First-principles data

formula; space group; case; functional; theoretical minimum direct band gap [eV]; lab value
zinc blende ZnS; F-43m; uniaxial ε_[111] = -2.4%, ε⊥ = 0; DFT (PBEsol); 2.093; unstrained ZnS (zincblende, F-43m): band gap 3.66 eV (300 K, direct)